Q: What does r2SCAN+rVV10 give for P-3m1 TiS2(0001) on I4/mcm TlInSe2(110)?
A: The ideal work of separation (W_sep) is 0.310 J m-2, the shortest film–substrate distance is 3.30 Å and the interface dipole Δ is 1.33 eV.

Q: What does r2SCAN+rVV10 give for the interface between TiN(001) and Sn-terminated Ti₂SnC(0001)?
A: The separation work is 1.48 J m-2, the metal–substrate work of adhesion Wa (not exceeding 2σ_metal) is 1.48 J m-2, the equilibrium wetting angle θeq is 99.6 degrees and the interlayer distance at the interface is 2.90 Å.

Task: estimate the r2SCAN+rVV10 result for a rock-salt KF(100)/rhombohedral CdCN₂(011̄2) stack.
Answer: ideal work of separation (W_sep) 0.363 J m-2, shortest film–substrate distance 2.32 Å and interface dipole Δ -0.954 eV

Q: What does r2SCAN+rVV10 give for a zircon-type CaCrO₄(110)/tetragonal Si₃Ge(210) [diamond structure (310)] stack?
A: The ideal work of separation (W_sep) is 1.11 J m-2, the shortest film–substrate distance is 1.67 Å and the interface dipole Δ is 0.432 eV.